First-principles data

* IrPtCuAl [F-43m], Au substituting for Pt, 1 in 8: MACE-MPA-0 (machine-learned potential) substitution energy 1.00 eV
* InAl2As2Sb [I-4m2]: DFT-PBEsol volume 26.6 Å³ per atom
* RbGaPH(112̄0) slab [P3m1], film thickness 5.9 Å: DFT-HSE06 surface energy 0.39 J/m²
* Ba₂TaAs₃(100) slab [Cmcm], film thickness 12.8 Å: DFT-r2SCAN work function 2.01 eV